First-principles data

| Crystal | System | Functional | Remark | a_iso(⁶⁷Zn) [MHz] | Axial hyperfine parameter b(⁶⁷Zn) (where A∥ = a + 2b) [MHz] |
|---|---|---|---|---|---|
| B4 ZnO | nearest-neighbor Na(Zn)–Li(Zn) pair, charge -1, spin 1/2, about C1 symmetry, nucleus: Zn with 4 O at 1.95 to 1.99 Å, 1.99 Å from the atom with the most spin | r2SCAN on HSE06 geometries | the isotropic part lacks core polarization | -19.3 | -2.35 |